First-principles data

- CsRb₃Br₄F₄ in Amm2, #38: optB86b-vdW (remark: doubtful: it includes the strain energy of another functional's geometry) enthalpy of mixing ΔH_mix from the I4/mmm end members RbBrF and CsBrF 6.287 meV atom⁻¹